Computed values

The band of the bend of GeH bonded to Ge and two Si (2 modes per cell) at the reacting site after the step SiH2Cl2(g) → SiHCl2* + H* (at two bonded surface atoms (bare Ge and bare Ge)) on otherwise H-terminated Si(110) (1.3 nm² per periodic cell) was studied in r2SCAN+rVV10 (remark: the product may have lower forms), where its mean harmonic wavenumber weighted by IR intensity equals 582 1/cm and its harmonic wavenumber with deuterium substituted for hydrogen equals 416 1/cm.

Within r²SCAN, a tin–nitrogen defect pair (Sn_Hf–Nᵢ) in monoclinic hafnium(IV) oxide (charge +3, C1 symmetry, local vibrational mode: the 2nd highest of 2) (remark: its lab check passed, but had no case like this; the structure may be metastable in r2SCAN; may lie within the host's longitudinal optical band) is found to have a ν_harm of 868 1/cm, a harmonic vibrational frequency (96-site supercell, single k-point) of 870 1/cm, a harmonic vibrational frequency with the defect's ¹⁴N replaced by ¹⁵N of 853 1/cm and a harmonic vibrational frequency with ¹⁸O substituted for ¹⁶O at an O site 1.39 Å from the defect N atom of 859 1/cm.